formula & space group & case & functional & work function [eV] \\
\hline
HgCd2 & I4/mmm & (001) surface, 4.3 Å film & GGA-PBEsol & 4.16 \\
MnPtAl & P63/mmc & (11-20) face, 4.3 Å thick film & GGA-PBEsol & 4.79 \\